We ran PBEsol on a Ge_C center in AlTa2HfC2 [P63/mmc] (substitution level 1/16) and found that its density of states within about 0.4 eV of the Fermi level is 0.286 states/eV per atom.